Calculated properties

Crystal; Space group; Functional; Mean atomic volume [A^3/atom]
La2TiN2Se2; I4/mmm, no. 139; r²SCAN; 19
AgAlGeS4; P1, no. 1; r²SCAN; 23